Simulation summary

monoclinic Ga4S2Se3 (space group C2/m) by DFT (PBEsol) -> ω_log 13.1 meV, London penetration depth λL in the clean limit 60 nm, superconducting coherence length in the clean limit 743 nm, relative width of the superconducting gap distribution on the Fermi surface 41 %, λ × mean-squared phonon energy 143 meV²
orthorhombic MgN5Ti4 (space group Immm) by DFT (PBEsol) -> ω_log 36.0 meV, London penetration depth λL in the clean limit 48 nm, superconducting coherence length in the clean limit 83 nm, relative width of the superconducting gap distribution on the Fermi surface 52 %, λ × mean-squared phonon energy 1153 meV²